Compound	Space group	System	Method	Remark	Result
Ge1 Mg1 Ta1	-	(001) slab, film thickness ~14 Å, plane indexed on the ordered lattice, Al replacing the outermost Mg atoms	PBEsol	-	work function 4.5 eV
MgAg2Cu	I4/mmm	-	PBEsol	-	elastic Debye temperature 272.0 K
Y2Zn3Ge	Fmmm	neutral Ge vacancy, 36-atom cell	r2SCAN	-	mean outward shift of the defect site's first shell of neighbours -0.054 Å; largest shift of a host atom 0.072 Å
ordered Mg0.5Cd0.5Se (11-20)	R-3m	3.9 Å slab	HSEsol	-	ionization energy 6.0 eV
Ag4 Bi1 Sb1	F-43m	-	LDA	-	density of states within about 0.4 eV of the Fermi level 0.363 states/eV per atom
Sn4Ge3Si5	Pm	Pb substituting for Sn (next to 2 Si and 2 Sn), 1 in 8	r2SCAN	-	substitution energy 0.6 eV
I6 Mn1 Rb2 (111)	Fm-3m	6.4 Å slab	r2SCAN+rVV10	-	largest spin moment on one atom 3.624 μB
Zr2Co2Sn	Cmmm	(110) surface, 3.7 Å film	HSE06	doubtful: it includes the strain energy of another functional's geometry	surface energy 1.9 J/m2
ordered LaP0.75Sb0.25	Pmmm	carbon dopant on a phosphorus site (site 2 of 2), 1 in every 12 substituted	WC	-	calculated gap between filled and empty levels 0.000 eV
paramontroseite vanadium dioxide	-	magnesium dopant on a vanadium site, 1 in every 8 substituted	PBEsol	-	lattice constant a 9.261 Å; lattice constant b 2.839 Å; lattice constant c 4.824 Å; mean distance from the doped site to its 6 nearest neighbours 2.024 Å; change in volume per atom 1.480 %
CdZrF6	Fm-3m	(001) surface, 8.4 Å film	r2SCAN+rVV10	-	calculated smallest direct gap 6.473 eV
Ba1 Pd6 Sb4	P-6m2	-	r2SCAN	-	density of states within about 0.4 eV of the Fermi level 0.464 states/eV per atom